Computed values

With LDA, we obtain for TiMoW2Te8 (space group P3m1) (remark: doubtful: it includes the strain energy of another functional's geometry) a formation enthalpy of -0.26 eV/atom.

Calculations on Bi2TeSeS (space group C2/m) with PET-OMat-S+D3(BJ) (machine-learned potential) yield a formation enthalpy of -0.38 eV/atom.

Calculations on SnMnS3 (space group P21/m) with LDA (remark: doubtful: it includes the strain energy of another functional's geometry) yield a formation enthalpy of -0.64 eV/atom.

With HSE06, we obtain for GaIn2As3 (space group P-4m2) a formation enthalpy of -0.37 eV/atom.

Calculations on MoFeCa2O6 (space group P4/mmm) with r2SCAN (remark: doubtful) yield a formation enthalpy of -2.50 eV/atom.

Calculations on Zn2Cd3MgTe6 (space group P3m1) with PET-OMAD-S+D3(BJ) (machine-learned potential) yield a formation enthalpy of -0.35 eV/atom.

Calculations on BiBa2I (space group R-3m) with SCAN+rVV10 yield a formation enthalpy of -1.61 eV/atom.

Calculations on Ga2Ca6O (space group Fm-3m) with r2SCAN yield a formation enthalpy of -0.90 eV/atom.